At the DD-PBE0 level, the O$_{2}$ interstitial in melt-quenched amorphous InGaZnO$_{4}$ (quench rate: 270 K/ps) (void-adjacent site where it sits as triplet O$_{2}$ in charge state 0, one O not bonded to any metal, the other bonded to In at 2.52 Å) (remark: a learned potential made the glass; not checked against measurements, and a related check on crystals missed; one site in one model) shows a (2-/0) level's depth below the conduction band minimum of 0.84 eV, a (1-/0) level's depth below the conduction band minimum of 1.10 eV and a (2-/1-) level's depth below the conduction band minimum of 0.57 eV.
At the r2SCAN level, an O atom (bonded to 2 In and 2 Zn; 3.30 Å from the defect) at an O vacancy (charge +2; the missing O was bonded to 1 In, 1 Ga and 2 Zn; nearest metals Zn at 2.0 Å, Zn at 2.3 Å, In at 2.6 Å, Ga at 2.6 Å and In at 3.3 Å) in a-In–Ga–Zn–O with cation ratio In:Ga:Zn = 3:1:2 (remark: not checked against measurements; a learned potential made the glass; without the cell's charged background, about 0.2 eV higher per unit of positive charge; with the core hole its sign may differ) shows an O 1s binding energy shift in the initial-state approximation, relative to the O mean in the pristine film of 0.11 eV and an initial-state ΔBE(O 1s) vs. the same atom without the defect of 0.17 eV.
According to PBE0-D3(BJ), the gas-phase reaction AlMe3(NH3) → AlMe3 + NH3 has a length of the Al-N bond to the dissociating ligand before dissociation of 2.078 Å, a total Wiberg-Mayer bond order to the leaving ligand of 0.39, a relaxed bond stiffness (inverse compliance) of the bond being cleaved of 97 N/m, an atoms-in-molecules (AIM) charge on the leaving ligand in the reactant of 0.02 e and a ΔE$_{elec}$ for dissociation into unrelaxed fragments of 125 kJ/mol.
According to r2SCAN+rVV10//rev-vdW-DF2, trigonal O1 Ti3 [P$\bar{3}$1c] (remark: not checked against measurements) has a formation energy from the elements of -1.58 eV atom⁻¹.